Simulation summary

Task: estimate the LAK on r²SCAN geometries result for GaN (hexagonal, P63mc) with 6.25% Zr occupancy on the Ga site (2.7×10²¹ cm⁻³) (periodic dopants in the neutral charge state, lattice vectors of the r2SCAN-relaxed undoped host, spin-orbit effects omitted) (remark: not checked against measurements; dopant states pin the Fermi level, so the carrier count is an estimate).
Answer: dopant scattering potential for electrons (rms matrix element times cell volume, between states 0.61 Å⁻¹ apart and 1.21 eV from the band edge) 25 eV Å³